Computed values

crystal, space group, case, theory, remark, result
perovskite (SrZrO3)_8 cell with Sc occupying 1 and Nb occupying 1 of the Zr positions, -, "most stable ordering identified (P-1), optimized at zero stress", r2SCAN+rVV10, not checked against measurements, O contribution to the valence band maximum 0.94; fractional contribution of niobium to the conduction band edge 0.56; fractional contribution of zirconium to the conduction band edge 0.29; fractional contribution of oxygen to the conduction band edge 0.12
AlI at Al-terminated ZrAl3(110) (D0₂₃ phase), -, -, optB88-vdW//rev-vdW-DF2, the same calculation in rev-vdW-DF2 missed its lab check, "surface binding energy of the adsorbate, E_b (negative if bound) -1.94 eV; E_form (ref. Al(s), HI(g), H2(g)) -1.62 eV"
rhombohedral Sb2Te3, #166, Be atom occupying a Sb lattice site, r2SCAN+rVV10, -, Bader charge of the Be atom in charge state -1 1.54 e
Mo2C (molybdenum carbide), #60, "B interstitial, ground-state configuration, B adjacent to 6 Mo and 2 C, for B2H6 reacting to give dissolved B and free H2", r2SCAN+rVV10 on rescaled r2SCAN geometries, not checked against measurements, solution energy E_sol excluding zero-point energy 0.73 eV; energy of solution corrected for zero-point vibrations using r2SCAN frequencies 0.41 eV
SiI2OC(CH3)(CHC(CH3)(O))* → SiIOC(CH3)(CHC(CH3)(O))* + I* on Sc/Si-terminated ScSi(010) (axes c < a < b), -, -, harmonic transition-state theory on r2SCAN+rVV10//rev-vdW-DF2, the same calculation in rev-vdW-DF2 missed its lab check on barriers; further bonds break past the saddle, "log10 k_f(200 °C) in s⁻¹ 10.7; log10 k_f(300 °C) in s⁻¹ 11.1; log10 k_f(400 °C) in s⁻¹ 11.3; log10 of the reverse rate constant in s⁻¹ at 300 °C, per site at unit coverages -0.3"
ferroelectric orthorhombic HfO2, -, "Ti–Si complex (Ti_Hf–Si_Hf), charge +1, spin 1/2, about C1 symmetry, nucleus: Hf with 7 O at 2.08 to 2.25 Å, 3.64 Å from the atom with the most spin", DD-PBE0 on HSE06 geometries, "a lower, rearranged state exists; the electron may be partly the host's own; the isotropic part lacks core polarization", A_iso(¹⁷⁷Hf) -7.00 MHz; ¹⁷⁷Hf anisotropic hyperfine parameter b (A∥ = a + 2b) 0.20 MHz
clean p(2×2)-reconstructed Ge(100) surface with asymmetric dimers, -, "band of the rock of CH3 bonded to N (the 2nd highest in wavenumber of 3 such; 4 modes per cell) at the reacting site after the step Hf(NMe2)4 → Hf(NMe2)3* + NMe2*, simulation cell of 1.3 nm²", rev-vdW-DF2, not checked against measurements; the product may have lower forms, out-of-plane IR intensity per cell 8.1 km/mol
reaction Si2H6* → SiH3SiH2* + H* on Si-terminated PtSi(011) (axes b < a < c) precovered with 3.8 CH2CHCH2 per nm², -, A = 1.58 nm², RPBE//rev-vdW-DF2, "the saddle has no imaginary mode on a rigid slab; the barrier may be too low, as DFT didn't follow the whole path; the reactant is unbound in this method, so this means little", energy barrier for the surface reaction from the adsorbed initial state 1.13 eV
"rearranged, initially bare β-Ga2O3(010) with 7.3 O/nm² each replaced by 2 F", -, "reaction O(surface) + 2 HF(g) → 2 F(surface) + H2O(g), cell area 1.37 nm²", HSE06//r2SCAN+rVV10, "not checked against measurements; a rebuilt layer, which a real surface needn't reach", "incremental reaction energy, averaged from 5.1 per nm² up to this coverage -1.44 eV"
Ti atom migration along the coincidence-matched Rh(111)/TiN(111) heterointerface with N-terminated TiN, -, "16:13 surface unit cells, twist angle 13.9°, in-plane strain in TiN of -0.4% and -0.4%", DFT (r2SCAN), this method missed its lab check; an idealized interface, "Q ∥ [-101] (incl. any defect formation) 2.37 eV; Q ∥ [1-21] (incl. any defect formation) 2.37 eV; activation energy difference relative to bulk diffusion, along the easiest direction -1.35 eV; activation energy of the triple product sδD_gb minus that of bulk diffusion (easiest direction) -2.59 eV"
a shorted capacitor of polar (Pca21) HfO2 (001) between W(110) electrodes, -, "8 cation planes thick, bcc W strained to fit the film, abrupt single-domain model, polarization counted from cubic fluorite, with 1/2 H added for each outermost cation at its top interface, polarized away from the top interface", PBEsol on r2SCAN+rVV10 geometries, not checked against measurements, change in the top electron barrier on going from the stoichiometric to the off-stoichiometric interface 0.12 eV
ZrSiO4, I41/amd, "vacancy of Zr, charge -1, spin 1/2, about C1 symmetry, nucleus: Zr with 8 O at 1.98 to 2.38 Å, 2.38 Å from the atom with the most spin", PBEsol on HSE06 geometries, this charge is never the stable one; the state is in doubt; the isotropic part lacks core polarization, ⁹¹Zr anisotropic hyperfine coupling constant b (A∥ = a + 2b) 0.38 MHz